Crystal	Symmetry	System	Method	Remark	Result
Mg<sub>3</sub>Pb<sub>12</sub>Te<sub>2</sub>S<sub>10</sub>Se<sub>3</sub>	Cm, No. 8	middle pair	TM	doubtful: it includes the strain energy of another functional's geometry	interaction energy of the pair (negative for attraction) -0.047 eV
In2Al3P5	C2	(100) surface, 17.8 Å film	PBEsol+D3(BJ)	-	calculated band gap 1.19 eV
CsMnF<sub>4</sub>	P4/n, No. 85	neutral Va<sub>Mn</sub> center, 24-atom cell	r2SCAN+rVV10	-	net spin moment of the cell 11 μB; largest spin moment on one atom 3.324 μB
PdNiF6	R-3	(11-20) surface, 12.3 Å film	DFT-PBEsol	-	largest spin moment on one atom 1.557 μB
Ca2Pt3CuAl4	C222	Ga substituting for Al (site 1 of 3), 1 in 12	DFT-PBEsol	-	substitution energy 0.36 eV
Zr<sub>4</sub>Ag<sub>3</sub>	I4/mmm, No. 139	-	PET-MAD-S 1.6 (machine-learned potential)	without LO-TO splitting	top optical phonon 200 cm-1
HfSnTe4	Cmc21	-	r2SCAN+D3(BJ)	-	lattice constant a 4.064 Å; lattice constant b 16.37 Å; lattice constant c 11.43 Å
Ta<sub>8</sub>V (110) surface	I4/mmm, No. 139	13.8 Å film	optB88-vdW	-	density of states within about 0.2 eV of the Fermi level 1.301 states/eV per atom
Ta<sub>4</sub>Co<sub>7</sub>Ag	R-3m, No. 166	neutral Va<sub>Ta</sub> center (next to 3 Ag, 9 Co and 4 Ta), 36-atom cell, from the pure elements	r2SCAN+rVV10	doubtful: it includes the strain energy of another functional's geometry	defect formation energy 2.31 eV
Pt<sub>5</sub>Cu<sub>7</sub>	Cmmm, No. 65	-	MACE-MPA-0 (machine-learned potential)	-	energy of formation -0.11 eV/atom
Cs2Li2ZrSe4	C222	neutral Li vacancy (site 2 of 2), 36-atom cell	r2SCAN+SOC	-	calculated widest gap near the Fermi level 2.864 eV; calculated gap between filled and empty levels 0.000 eV
TaNb3W3Mo	R3m	neutral Mo-on-Nb antisite (next to 6 Nb and 2 W), 32-atom cell, from the pure elements	MACE-MPA-0 (machine-learned potential)	-	defect formation energy -0.14 eV